Simulation summary

Compound & Symmetry & System & Functional & Largest host-atom relaxation distance [Å] \\
\hline
orthorhombic magnesium silicon nitride & - & neutral v_{N} defect (site 2 of 2), cell size N_atoms = 32 & GGA-PBEsol & 0.113 \\
rutile-type silica & - & neutral H_{i} defect, cell size N_atoms = 24 & r²SCAN & 0.183 \\
Ga5Al2As7 & Cm & neutral As interstitial, 42-atom cell & GGA-PBEsol & 1.293 \\
Zn2SnGeO6 & R3 & neutral Li_{i} defect, cell size N_atoms = 40 & GGA-PBE & 0.423 \\
BiSeBr (bismuth selenobromide) & Pnma & neutral H_{i} defect, cell size N_atoms = 24 & PBE+D3(BJ) & 0.494 \\
GaN (gallium nitride) & - & neutral Ga_{i} defect, +1% biaxial strain in the (0001) plane, 36-atom supercell & GGA-PBEsol & 0.816 \\
LiAg2 & P-3m1 & neutral O_{i} defect, cell size N_atoms = 27 & GGA-PBE & 0.612 \\
δ3-molybdenum mononitride & - & neutral O_{i} defect, cell size N_atoms = 32 & GGA-PBE & 0.345 \\
trigonal selenium & P3221 & neutral O_{i} defect, cell size N_atoms = 27 & GGA-PBEsol & 0.360 \\
MgHgTe2 & R3m & neutral Hg interstitial, 28-atom cell & r²SCAN & 0.267 \\
LuThAl6 & P-6m2 & neutral C_{i} defect, cell size N_atoms = 24 & r²SCAN & 0.045 \\
ZrSnTe & P4/nmm & neutral Zr_{i} defect, cell size N_atoms = 24 & GGA-PBE & 0.363 \\
InGaO3 & R-3 & neutral Cu_{i} defect, cell size N_atoms = 40 & GGA-PBEsol & 0.245 \\
SnSiO4 & I41/amd & neutral O vacancy, 36-atom cell & GGA-PBE & 0.525 \\
PdNiP & P31m & neutral C_{i} defect, cell size N_atoms = 27 & GGA-PBEsol & 0.756 \\
Ca6PBiCl6 & P4/mmm & neutral Cu interstitial, 28-atom cell & GGA-PBE & 2.368 \\